Calculated properties

With a mean-field microkinetic model on RPBE//rev-vdW-DF2 (worse than guessing on published processes), we obtain for thermal NiCl$_2$–SiH$_2$I$_2$ ALD of NiSi onto a NiSi(010) slab terminated by both Ni and Si (axes b < a < c) (doses: 10 Pa for 2 s then 100 Pa for 10 s, with 5 s purges) (remark: this model missed its lab check; growth may be false or begin too cold, as the functionals may put it too far downhill; growth from the precursor alone may be false; some by-products' volatility is assumed; saturation is unsure, as dense layers rebuild the surface; no growth of NiSi) a net Ni growth per cycle at 100 °C of 0.00 atoms/nm², a net Si growth per cycle at 100 °C of 0.00 atoms/nm², a net Ni growth per cycle at 200 °C of 0.0071 atoms/nm² and a net Si growth per cycle at 200 °C of 0.00 atoms/nm².